{"formula": "hexagonal Co2PdNi", "sg": "P-6m2", "xc": "DFT (PBE)", "lattice constant a [Å]": 2.601, "lattice constant c [Å]": 8.336, "density [g/cm³]": 9.623, "mean distance to the nearest neighbour [Å]": 2.505}
{"formula": "trigonal LiHgVF6", "sg": "P-31c", "xc": "PBE+U", "lattice constant a [Å]": 5.285, "lattice constant c [Å]": 9.948}
{"formula": "trigonal ordered Cd0.5Zn0.5S", "sg": "P3m1", "xc": "DFT (PBE)", "lattice constant a [Å]": 4.008, "lattice constant c [Å]": 13.26, "density [g/cm³]": 4.356, "mean distance to the nearest neighbour [Å]": 2.426, "shortest distance from S to its first shell of neighbours [Å]": 2.351, "longest distance from S to its first shell of neighbours [Å]": 2.557}
{"formula": "WMoN2", "sg": "P-3m1", "case": "+2% biaxial strain in the (11-20) plane", "xc": "DFT (r2SCAN)", "lattice constant a [Å]": 2.879, "lattice constant c [Å]": 17.55, "density [g/cm³]": 12.38, "mean distance to the nearest neighbour [Å]": 2.188, "shortest distance from N to its first shell of neighbours [Å]": 2.178, "longest distance from N to its first shell of neighbours [Å]": 2.236}
{"formula": "AlBN2", "sg": "R3", "xc": "PBE+D3(BJ)", "lattice constant a [Å]": 4.869, "lattice constant c [Å]": 18.91, "density [g/cm³]": 2.534, "mean distance to the nearest neighbour [Å]": 1.553}
{"formula": "bcc Ta", "case": "at a pressure of 4.5 GPa", "xc": "DFT (PBEsol)", "lattice constant a [Å]": 3.260, "density [g/cm³]": 17.34, "mean distance to the nearest neighbour [Å]": 2.823, "shortest distance from Ta to its first shell of neighbours [Å]": 2.823, "longest distance from Ta to its first shell of neighbours [Å]": 2.823, "change in volume [%]": -2.015, "observed": "Ta (Im-3m) at ambient pressure: density 16.6 g/cm³ (bulk); Ta (bcc, Im-3m) at ambient pressure: a = 3.3 Å (298 K)"}
{"formula": "hexagonal Bi2InGaO6", "sg": "P-6m2", "case": "at a pressure of 6 GPa", "xc": "DFT (PBEsol)", "lattice constant a [Å]": 3.627, "lattice constant c [Å]": 12.13, "density [g/cm³]": 8.390, "mean distance to the nearest neighbour [Å]": 2.067}
{"formula": "hexagonal WO2", "sg": "P63/mmc", "xc": "PBE+D3(BJ)", "lattice constant a [Å]": 2.831, "lattice constant c [Å]": 10.04, "density [g/cm³]": 10.29, "mean distance to the nearest neighbour [Å]": 2.051, "shortest distance from W to another atom [Å]": 2.051, "observed": "WO2 (δ, P21/c): density 10.82 g/cm³ (theoretical (X-ray) density)"}
{"formula": "kesterite-type Cu2ZnSnS4", "case": "+1% uniaxial strain parallel to [001]", "xc": "DFT (PBEsol)", "lattice constant a [Å]": 5.361, "lattice constant c [Å]": 10.88, "density [g/cm³]": 4.668, "mean distance to the nearest neighbour [Å]": 2.308, "shortest distance from S to its first shell of neighbours [Å]": 2.281, "longest distance from S to its first shell of neighbours [Å]": 2.444, "observed": "unstrained Cu2ZnSnS4 (I-4): a = 5.434, c = 10.838 Å (single crystal, off-stoichiometric, Cu/(Zn+Sn)=0.99, Zn/Sn=0.90); unstrained Cu2ZnSnS4 (tetragonal, I-4): density 4.49 g/cm³"}
{"formula": "orthorhombic W2MoSi6", "sg": "C222", "xc": "DFT (PBEsol)", "lattice constant a [Å]": 4.576, "lattice constant b [Å]": 7.933, "lattice constant c [Å]": 6.594, "density [g/cm³]": 8.771, "mean distance to the nearest neighbour [Å]": 2.556, "shortest distance from Mo to its first shell of neighbours [Å]": 2.564}
{"formula": "V", "sg": "Im-3m", "xc": "DFT (PBE)", "lattice constant a [Å]": 2.996, "density [g/cm³]": 6.288, "mean distance to the nearest neighbour [Å]": 2.595, "shortest distance from V to its first shell of neighbours [Å]": 2.595, "longest distance from V to its first shell of neighbours [Å]": 2.595, "observed": "a = 3.02 Å (cubic), density 5.96 g/cm³ (cubic)"}
{"formula": "hexagonal SbVS4", "sg": "P-6m2", "case": "ferromagnetic (0001) sheets with alternating magnetization", "xc": "PBE+D3(BJ)", "lattice constant a [Å]": 3.349, "lattice constant c [Å]": 11.85, "density [g/cm³]": 4.341, "mean distance to the nearest neighbour [Å]": 2.506}